Calculated properties

1. Y₂GeCl₂ in R3̄m, V(Cl)⁰, 35-atom simulation cell: HSE06+D3(BJ) calculated maximum bandgap in the neighbourhood of the Fermi energy 0.529 eV, calculated ε(lowest unoccupied) − ε(highest occupied) 0.000 eV
2. Sc₃Ir₂In₃ in P6̄2m, (101̄0) face, thickness t = 12.8 Å: PET-OMAD-S (machine-learned potential) surface energy γ 1.68 J m-2
3. Nb5Ru in P4/mmm, neutral Ru vacancy, 24-atom cell: r2SCAN DOS near E_F (about ±0.4 eV) 0.952 states/eV per atom
4. NbPt3Al2 in P4/mmm, (101) surface, 5.5 Å film: HSE06 calculated E_g 0.00 eV
5. ZnSiO3 in R3m, In substituting for Zn, 1 in 7: MACE-MPA-0 (machine-learned potential) substitution energy E_sub 0.27 eV
6. inverse spinel magnesium orthotitanate in Imma, V(O)⁰ (next to 3 Mg and 1 Ti), 28-atom simulation cell: r2SCAN cell spin magnetic moment 2 Bohr magnetons, maximum site-projected spin moment 0.331 Bohr magnetons
7. Hf2TaNi in P4/mmm, (110) surface, 8.8 Å film: PBEsol work function Φ 4.20 eV
8. Mg5Au6Ga in C2/m, neutral Au vacancy (next to 6 Au, 2 Ga and 6 Mg), 24-atom cell: r2SCAN+rVV10 (remark: doubtful) DOS near E_F (about ±0.4 eV) 0.318 states/eV per atom
9. K₂CaMgAs₂ in P4̄m2, Se(As), substitution level 1/8: MS0 (remark: doubtful: it includes the strain energy of another functional's geometry) substitution energy E_sub -0.21 eV
10. LaNpAu₄Ge₄ in Cmmm: PBEsol calculated E_g 0.00 eV
11. Pt5Ag6, (100) film, about 9 Å thick ({211} on the underlying cubic axes): vdW-DF-cx DOS near E_F (about ±0.2 eV) 0.733 states/eV per atom
12. RbAuO in I4/mmm: HSE06 K_0 28 GPa
13. Sc4TeSe3Cl4 in Fmm2: r2SCAN+D3(BJ) ΔE_f -2.10 eV/atom
14. Ga₅Al₃P₅As₃ in Pm, Si(P) (site 5 of 5), substitution level 1/10: HSE06 calculated maximum bandgap in the neighbourhood of the Fermi energy 0.702 eV, calculated ε(lowest unoccupied) − ε(highest occupied) 0.000 eV
15. Ti₅Ru₆Zn in Immm, Zn(Ti)⁰ (site 1 of 3), 24-atom supercell, referenced to the pure elements: PET-OMat-S (machine-learned potential) E_form 1.79 eV
16. Ge₇Si₃C₄ in Cm, V(Ge)⁰ (site 5 of 7), 42-atom simulation cell: GFN1-xTB (tight binding) DOS near E_F (about ±0.4 eV) 0.144 states/eV per atom
17. Ag₂ZnSiO₄ in I4̄, Sb(Si), substitution level 1/4: r2SCAN a 5.044 Å, unit-cell edge length c 8.465 Å, average distance from the impurity site to the 4 nearest atoms 1.921 Å, ΔV_atom/V_atom 4.016 %
18. ZrNbV₄ in F4̄3m, Mn(V), substitution level 1/16: PET-OMat-S (machine-learned potential) substitution energy E_sub -0.89 eV
19. BaIr2B2 in I4/mmm: r2SCAN DOS near E_F (about ±0.2 eV) 0.233 states/eV per atom
20. InGaSSe in Pmn2₁, (100) face, thickness t = 11.7 Å: PBEsol+D3 EA 4.40 eV
21. Co₂CuAl₃ in P4/mmm, (101) face, thickness t = 5.4 Å: PBEsol+SOC DOS near E_F (about ±0.2 eV) 0.697 states/eV per atom, maximum site-projected spin moment 0.728 Bohr magnetons, magnitude of the largest atomic orbital magnetic moment 0.067 Bohr magnetons
22. α-CV₂, (001) face, thickness t = 5.0 Å: r2SCAN mean NN distance 1.950 Å, z_max − z_min of the slab's atomic positions 3.490 Å, shortest interatomic contact 1.916 Å
23. SnSi₇C₂Ge₆ in Imm2, Sn(Si)⁰ (next to 4 Ge), 32-atom supercell, referenced to the pure elements: SevenNet-0 (machine-learned potential) (remark: doubtful: it relaxed to a cell whose proportions differ from the given one's by over 8%) E_form 0.69 eV
24. Cd6SnSi5P9As3 in P1, close pair: PBEsol pairwise interaction energy ΔE_int (positive = repulsive) 0.030 eV
25. La2YSn in P4/mmm, neutral Y vacancy, 32-atom cell, from the pure elements: HSE06 (remark: doubtful: it includes the strain energy of another functional's geometry) E_form 1.07 eV
26. Ag₉Al₂Sn in P4/mmm, V(Ag)⁰ (site 3 of 4), 24-atom simulation cell: PBEsol DOS near E_F (about ±0.4 eV) 0.319 states/eV per atom
27. KCoCl₃ in P6₃/mmc: MACE-MPA-0 (machine-learned potential) (remark: without LO-TO splitting) maximum zone-center phonon frequency (no LO-TO splitting) 258 cm⁻¹
28. TiVMoCo in F-43m, (110) surface, 8.4 Å film: r2SCAN surface energy γ 2.74 J m-2
29. Gd2O3 in Ia-3, Ru substituting for Gd (site 1 of 2), 1 in 16: B3LYP calculated ε(lowest unoccupied) − ε(highest occupied) 2.583 eV, cell spin magnetic moment 106 Bohr magnetons, maximum site-projected spin moment 6.911 Bohr magnetons
30. MgTi₂Ga₂ in P4/mbm: r2SCAN-L DOS near E_F (about ±0.2 eV) 0.629 states/eV per atom
31. Hf2FeN2 in I4/mmm: PBEsol DOS near E_F (about ±0.4 eV) 0.517 states/eV per atom, spin polarization near E_F -18.65 %, maximum site-projected spin moment 0.252 Bohr magnetons
32. Mg2CdS2Se in Cmc21, (010) surface, 3.6 Å film: r2SCAN EA 2.89 eV